First-principles data

With DFT-r2SCAN, we obtain for the (100) surface plane of B11 AuTi (d_slab = 6.6 Å) a density of states within about 0.2 eV of the Fermi level of 1.060 states/eV per atom.
With DFT-HSE06, we obtain for the (11-20) surface plane of CsS2Sc [P6_3/mmc, #194] (d_slab = 7.7 Å) a calculated smallest direct gap of 3.234 eV.